Computed values

Formula & Space group & Theory & Cell volume per atom [Å³ per atom] \\
\hline
monoclinic Nb$_{16}$CuBa$_{7}$O$_{48}$ & Pm & r2SCANh & 14 \\